| Crystal | Space group | System | Method | Remark | Result |
|---|---|---|---|---|---|
| Ti2V2CN(100) surface | #12 | thickness t = 6.8 Å | DFT-r2SCAN | - | density of states N(E) averaged over approximately EF ± 0.2 eV 0.657 states/eV per atom; near-EF spin polarization 5.40 %; largest on-site spin moment 1.393 Bohr magnetons |
| CrB | - | (001) film, about 7 Å thick | DFT-PBEsol | doubtful | density of states N(E) averaged over approximately EF ± 0.2 eV 1.012 states/eV per atom |
| pyrite palladium diselenide(001) surface | - | thickness t = 6.3 Å | DFT-PBEsol | - | density of states N(E) averaged over approximately EF ± 0.2 eV 0.262 states/eV per atom |
| Cu3Sn(100) surface | #59 | thickness t = 4.3 Å | DFT-PBEsol | - | density of states N(E) averaged over approximately EF ± 0.2 eV 0.498 states/eV per atom |
| NiFe | - | (001)-oriented film, slab thickness ca. 9 Å, Miller indices {110} in the underlying cubic lattice, Cu substitution at the outermost Fe positions | DFT-r2SCAN | - | density of states N(E) averaged over approximately EF ± 0.2 eV 0.789 states/eV per atom; near-EF spin polarization -61.03 %; largest on-site spin moment 3.076 Bohr magnetons |
| copper | - | (111)-oriented film, ~8 Å thick, outermost Cu replaced by Au | LDA (VWN) | - | density of states N(E) averaged over approximately EF ± 0.2 eV 0.283 states/eV per atom |
| TiGeSi(010) surface | #43 | thickness t = 10.8 Å | DFT-PBEsol | - | density of states N(E) averaged over approximately EF ± 0.2 eV 0.661 states/eV per atom |
| Al2Cu(110) surface | #71 | thickness t = 4.5 Å | DFT (LDA) | - | density of states N(E) averaged over approximately EF ± 0.2 eV 0.544 states/eV per atom |
| PtSeTe(11-20) surface | #156 | thickness t = 5.9 Å | DFT-PBEsol | - | density of states N(E) averaged over approximately EF ± 0.2 eV 0.334 states/eV per atom |
| Hf2S | P63/mmc | (10-10) surface, 5.9 Å film | DFT-PBE | - | density of states N(E) averaged over approximately EF ± 0.2 eV 1.228 states/eV per atom |
| HfTiS2Se2 | Pm | - | DFT (LDA) | doubtful | density of states N(E) averaged over approximately EF ± 0.2 eV 0.157 states/eV per atom |
| NbWO4 | Cmmm | (100) surface, 14.1 Å film | DFT-r2SCAN | - | density of states N(E) averaged over approximately EF ± 0.2 eV 0.515 states/eV per atom |
| Ru2Al3(001) surface | #139 | thickness t = 7.1 Å | DFT-r2SCAN | doubtful | density of states N(E) averaged over approximately EF ± 0.2 eV 0.212 states/eV per atom |
| elemental silver(10-11) surface | #166 | thickness t = 7.4 Å | DFT-PBEsol | - | density of states N(E) averaged over approximately EF ± 0.2 eV 0.284 states/eV per atom |
| SrPtZnGa | R3m | (11-20) surface, 8.7 Å film | r²SCAN+SOC | doubtful | density of states N(E) averaged over approximately EF ± 0.2 eV 0.504 states/eV per atom |
| TiGaSb(100) surface | #43 | thickness t = 3.9 Å | rev-vdW-DF2 | - | density of states N(E) averaged over approximately EF ± 0.2 eV 0.657 states/eV per atom |